Simulation summary

Crystal  System  Functional  Remark  Result
a-SiO2 with an OH site density of 4.1 sites/nm²  reaction O-[C4H12NSi]* + HfCl4 → O-HfCl3* + [C4H12NSi]Cl at a full inhibitor layer of bis(dimethylamino)dimethylsilane (bound by SiMe2(NMe2)2 + H* → SiC4H12N* + C2H7N; 2.1 per nm²), A = 1.45 nm², P = 10 Pa  transition-state theory on ωB97M-V//r2SCAN+rVV10  not checked against measurements; from a constrained structure, not a true saddle; one patch of a glass that a learned potential made; the slab has a lower form; with estimated vibrations  log10 of the first-order rate constant for reaction of the adsorbed species, in s⁻¹, at 250 °C -0.7
amorphous Si3N4 with surface densities of 4.3 NH2 and 4.3 NH per nm²  reaction [C4H8O]* + Ru(tmm)(CO)3 → [C4H8O]Ru(tmm)(CO)2* + CO (Ru(tmm)(CO)3 = tricarbonyl(trimethylenemethane)ruthenium) at a full inhibitor layer of butanal (bound by butanal → C4H8O*; 0.9 per nm²), A = 1.16 nm², P = 10 Pa  transition-state theory on optB88-vdW//r2SCAN+rVV10  not checked against measurements; a spectator ligand has slipped on or left its metal; its edge-sharing tetrahedra may be unusually reactive; one patch of a glass that a learned potential made; the slab has a lower form; with estimated vibrations  log10 of the first-order rate constant for reaction of the adsorbed species, in s⁻¹, at 250 °C -13.8
clean TiN (100) facet  reaction InCp → C5H4In* + H* (by C-H scission, on the surface's metal atoms; InCp = (cyclopentadienyl)indium), A = 1.16 nm², P = 10 Pa  transition-state theory on rev-vdW-DF2//r2SCAN+rVV10  this method missed its lab check on sticking probabilities; its electronic state is in doubt; with estimated vibrations  log10 of the first-order rate constant for reaction of the adsorbed species, in s⁻¹, at 250 °C -2.8
amorphous Al2O3 with 7.2 OH per nm²  reaction O-[C3H9Si]* + MoO2Cl2 → O-MoO2Cl* + [C3H9Si]Cl at a full inhibitor layer of (diethylamino)trimethylsilane (bound by SiMe3(NEt2) + H* → SiC3H9* + C4H11N; 2.7 per nm²), less one molecule per cell,, 1.11 nm² cell, gas at 10 Pa  transition-state theory on ωB97M-V//r2SCAN+rVV10  not checked against measurements; one patch of a glass that a learned potential made; the slab has a lower form; with estimated vibrations  log10 of the first-order rate constant for reaction of the adsorbed species, in s⁻¹, at 400 °C 0.6
bare tungsten(110)  reaction Hf(NEtMe)4 → Hf(NEtMe)3* + NEtMe* (Hf(NEtMe)4 = tetrakis(ethylmethylamido)hafnium) at a full inhibitor layer of pyridine (bound by pyridine → C5H4N* + ½ H2; 4.7 per nm²), less one molecule per cell,, A = 1.48 nm², P = 10 Pa  transition-state theory on optB88-vdW//r2SCAN+rVV10  not checked against measurements; from a constrained structure, not a true saddle; with estimated vibrations  log10 of the first-order rate constant for reaction of the adsorbed species, in s⁻¹, at 250 °C -27.1
bare copper(111)  reaction [C4H9S]* + SiH2I2 → I* + [C4H9S]SiH2I* at a full inhibitor layer of butanethiol (bound by BuSH → C4H9S* + ½ H2; 6.1 per nm²), A = 1.48 nm², P = 10 Pa  transition-state theory on optB88-vdW//r2SCAN+rVV10  not checked against measurements; a higher saddle may lie on the way; an inhibitor lifts off the surface, over an unknown barrier; from a constrained structure, not a true saddle; includes a rearrangement of the surface; the top may be a constrained point on the way into the layer; with estimated vibrations  log10 of the first-order rate constant for reaction of the adsorbed species, in s⁻¹, at 400 °C -3.7
a-HfO2 with an OH site density of 6.7 sites/nm²  reaction O-H* + Hf(NMe2)4 → O-Hf(NMe2)3* + HNMe2 (Hf(NMe2)4 = tetrakis(dimethylamido)hafnium) at a full inhibitor layer of hexanethiol (bound by HexSH + OH* → C6H13S* + H2O; 4.2 per nm²), A = 1.19 nm², P = 10 Pa  transition-state theory on rev-vdW-DF2//r2SCAN+rVV10  not checked against measurements; a higher saddle may lie on the way; from a constrained structure, not a true saddle; one patch of a glass that a learned potential made; the top may be a constrained point on the way into the layer; with estimated vibrations  log10 of the first-order rate constant for reaction of the adsorbed species, in s⁻¹, at 250 °C -23.7
bare ruthenium(0001)  reaction HfCp(NMe2)3 → Hf(C5H5)(NMe2)2* + NMe2* (HfCp(NMe2)3 = (cyclopentadienyl)tris(dimethylamido)hafnium) at a full inhibitor layer of 1,2,4-triazole (bound by triazole → C2H3N3*; 3.8 per nm²), less one molecule per cell,, A = 1.57 nm², P = 10 Pa  transition-state theory on rev-vdW-DF2//r2SCAN+rVV10  not checked against measurements; an unconfirmed saddle; with estimated vibrations  log10 of the first-order rate constant for reaction of the adsorbed species, in s⁻¹, at 250 °C -0.9
Cu native-oxide surrogate, Cu2O(100) with 5.6 bridging OH per square nanometer  reaction O-[C3H9Si]* + Ru(EtCp)2 → O-Ru(EtCp)* + [C3H9Si]EtCp (Ru(EtCp)2 = bis(ethylcyclopentadienyl)ruthenium) at a full inhibitor layer of (dimethylamino)trimethylsilane (bound by SiMe3(NMe2) + H* → SiC3H9* + C2H7N; 2.8 per nm²), A = 1.43 nm², P = 10 Pa  transition-state theory on optB88-vdW//r2SCAN+rVV10  not checked against measurements; from a constrained structure, not a true saddle; with estimated vibrations  log10 of the first-order rate constant for reaction of the adsorbed species, in s⁻¹, at 250 °C -41.0